Computed values

We ran r2SCAN molecular dynamics on the recoil ejection of Ga from the surface of reconstructed clean β-Ga₂O₃(010) (14.6 eV primary knock-on atom Ga, 0.29 Å deeper than the outermost atom, 4 Ga–O bonds to the slab, directed along the normal toward vacuum, 1.37 nm² cell, 0 K, one simulation) and found that its restoring force on the gallium atom at t = 78.19 fs is 1.41 eV/Å, its restoring force on the gallium atom at t = 91.75 fs is 1.01 eV/Å and its restoring force on the gallium atom at t = 109.16 fs is 0.69 eV/Å.